Ga<sub>4</sub>IrRu<sub>2</sub>Sr (R-3m) was studied in r²SCAN, where its interband ε<sub>2</sub> averaged over 800–2500 nm equals 27.

Within r²SCAN+U, CoNiO<sub>12</sub>V<sub>4</sub> (P1) is found to have an opposite-spin valence band edge below the VBM of 0.38 eV and an energy separation between the spin-up and spin-down conduction band minima of 0.03 eV.

C<sub>8</sub>H<sub>4</sub>Br<sub>2</sub>O<sub>2</sub> (C2/c) was studied in r²SCAN+rVV10, where its electron effective mass m<sub>e</sub>* along the b direction equals 2.2 m₀, its electron effective mass along a direction 7° from [001] equals 3.6 m₀ and its electron effective mass m* along a direction tilted 7° from the reciprocal axis a* equals 18 m₀.

InLa<sub>2</sub>Ni<sub>16</sub> (R3m) was studied in r²SCAN (remark: metallic, and in good metals electrons carry most of the heat), where its B/G ratio equals 2.31, its longitudinal acoustic velocity equals 5.20 km/s, its transverse sound velocity equals 2.72 km/s, its Debye sound velocity v<sub>D</sub> equals 3.05 km/s, its Debye temperature equals 384 K and its minimum phonon thermal conductivity equals 1.1 W/m·K.

Within r²SCAN, Cu<sub>4</sub>Sc<sub>3</sub>Si<sub>2</sub> (P-62m) is found to have an ε<sub>2</sub>^inter(0.5 eV) of 23, an ε<sub>2</sub>^inter(0.75 eV) of 17, an ε<sub>2</sub>^inter(1 eV) of 24, an ε<sub>2</sub>^inter(1.25 eV) of 20, an ε<sub>2</sub>^inter(1.5 eV) of 20 and an ε<sub>2</sub>^inter(2 eV) of 20.

ordered MgGa<sub>0.5</sub>Al<sub>1.5</sub> (R-3m) was studied in r²SCAN, where its Ga–Al nearest-neighbor distance equals 2.67 Å and its Mg–Al nearest-neighbor distance equals 3.14 Å.

Ge<sub>2</sub>Hf<sub>6</sub>Mn (P-62m) was studied in r²SCAN, where its mean Bader basin volume V<sub>Bader</sub> of Hf equals 17.2 Å^3, its mean Bader basin volume V<sub>Bader</sub> of Mn equals 21.2 Å^3 and its mean Bader basin volume V<sub>Bader</sub> of Ge equals 24.9 Å^3.

I<sub>5</sub>Na<sub>3</sub>Tl<sub>2</sub> (R-3m) was studied in r²SCAN+rVV10 shifted to the HSE06 gap, where its direct-transition absorption onset at α = 1 × 10⁴ cm⁻¹ equals 3.82 eV, its calculated onset energy in excess of the band gap E<sub>g</sub> equals 0.36 eV, its direct-transition absorption onset at α = 10 × 10⁴ cm⁻¹ equals 4.32 eV, its direct absorption coefficient at 589 nm equals 0.00 per μm and its ideal solar cell efficiency for a 0.5 μm thick absorber with direct absorption only equals 0.4 %.

Within r²SCAN, iridium-193 Mössbauer spectra of Ba<sub>3</sub>Ir<sub>2</sub>Zn (P2<sub>1</sub>/c) is found to have a mean isomer shift δ with respect to metallic iridium of 1.87 mm/s.

RbAg2F4 (C2/c) was studied in r²SCAN shifted to the HSE06 gap, where its n (E ∥ b, λ = 589 nm) equals 1.63, its principal index of refraction at λ = 589 nm with vibration direction 49° from c equals 1.07 and its index of refraction at 10° to the a-axis for a wavelength of 589 nm equals 1.00.

Within r²SCAN+rVV10, In<sub>3</sub>MgTe<sub>8</sub>Y<sub>3</sub> (R-3m) is found to have a plasma frequency ω<sub>p</sub> of 2.15 eV, a v<sub>F</sub>,rms of 3.55 ×10⁵ m/s, a resistivity–mean free path product (ρλ) of 41.6 ×10⁻¹⁶ Ω m², a smallest intraband plasma frequency of 2.01 eV, a ħω_p (max) of 2.41 eV and a resistivity scaling figure of merit ρλ for the best axis of 36.8 ×10⁻¹⁶ Ω m².

Within r²SCAN+rVV10, EuPSe<sub>3</sub> (P2<sub>1</sub>/c) is found to have a V<sub>zz</sub> at the Eu nucleus of -4.07 ×10²¹ V/m², a quadrupole asymmetry parameter for europium of 0.70, a Eu quadrupolar coupling magnitude of 88.9 MHz, a frequency of the uppermost Eu NQR line of 24.7 MHz, a V<sub>zz</sub> at the P nucleus of 0.49 ×10²¹ V/m² and a quadrupole asymmetry parameter for phosphorus of 0.77.